DFT results

According to DFT (PBEsol), WPd3In2 in #123 has a lowest zone-centre optic mode frequency (negative when imaginary) of 59.13 1/cm. At the MACE-MPA-0 (machine-learned potential) level, CaZrSn2O7 in #5 shows a lowest zone-centre optic mode frequency (negative when imaginary) of 59.87 1/cm. At the DFT (PBEsol) level, KSbTe2 in R3m shows a lowest zone-centre optic mode frequency (negative when imaginary) of 74.96 1/cm. According to DFT (PBEsol), LiNbO3-type ZnTiO3 (+0.8% [1-100] uniaxial strain) has a lowest zone-centre optic mode frequency (negative when imaginary) of 121.3 1/cm, a ⟨ε∞⟩ of 6.168 and an isotropically averaged refractive index n(λ → ∞) of 2.484. According to DFT (PBEsol), BeCd2Te3 in #156 has a lowest zone-centre optic mode frequency (negative when imaginary) of 20.69 1/cm. At the DFT (PBEsol) level, SrPbSn2O6 in R3 shows a lowest zone-centre optic mode frequency (negative when imaginary) of 88.72 1/cm, a ⟨ε∞⟩ of 4.781, an isotropically averaged refractive index n(λ → ∞) of 2.187 and an optical anisotropy Δn (ne − no) of -0.013. According to HISS, Al4SbAs3 in P21 has a lowest zone-centre optic mode frequency (negative when imaginary) of 84.30 1/cm. At the PET-OMat-S (machine-learned potential) level, MgFeF6 in R-3 (+0.8% biaxial strain in the (0001) plane) shows a lowest zone-centre optic mode frequency (negative when imaginary) of 100.7 1/cm. At the DFT (PBEsol) level, CuAuBi3 in #11 shows a lowest zone-centre optic mode frequency (negative when imaginary) of 33.86 1/cm. At the DFT (LDA) level, Si in #206 shows a lowest zone-centre optic mode frequency (negative when imaginary) of 153.1 1/cm. According to hybrid DFT (HSE06), YIn2S3 in P-3m1 has a lowest zone-centre optic mode frequency (negative when imaginary) of -79.20 1/cm. At the DFT (PBEsol) level, PbSi3 in #12 shows a lowest zone-centre optic mode frequency (negative when imaginary) of 25.42 1/cm. According to rVV10, HfSeTe in #156 has a lowest zone-centre optic mode frequency (negative when imaginary) of 78.46 1/cm. At the hybrid DFT (HSE06) level, Rh4Co in #87 shows a lowest zone-centre optic mode frequency (negative when imaginary) of 141.2 1/cm. At the DFT (PBEsol) level, NiLi7 in #225 shows a lowest zone-centre optic mode frequency (negative when imaginary) of 20.65 1/cm. At the DFT (PBEsol) level, YZrSn4 in #216 shows a lowest zone-centre optic mode frequency (negative when imaginary) of -66.29 1/cm. According to MACE-MPA-0 (machine-learned potential), Ba2Cu3S5 in #65 has a lowest zone-centre optic mode frequency (negative when imaginary) of 17.81 1/cm. At the rev-vdW-DF2 level, Hf2Ti2O in #123 shows a lowest zone-centre optic mode frequency (negative when imaginary) of 115.6 1/cm. According to HISS, TiNbGe4 in #22 has a lowest zone-centre optic mode frequency (negative when imaginary) of 105.6 1/cm. At the B1WC level, LaOF in F-43m shows a lowest zone-centre optic mode frequency (negative when imaginary) of 243.1 1/cm. According to PET-OMat-S (machine-learned potential), VTl2F4 in #139 (biaxially strained by +0.8% in the (001) plane) has a lowest zone-centre optic mode frequency (negative when imaginary) of 29.92 1/cm. At the DFT (PBEsol) level, ZnAl4P4S in #160 shows a lowest zone-centre optic mode frequency (negative when imaginary) of 60.09 1/cm. At the rVV10 level, SnBrI in #12 (fixed PbBrI cell) shows a lowest zone-centre optic mode frequency (negative when imaginary) of 25.46 1/cm. According to DFT (PBEsol), FrRbAg2Te2 in #164 (external pressure of 4.5 GPa) has a lowest zone-centre optic mode frequency (negative when imaginary) of 50.73 1/cm.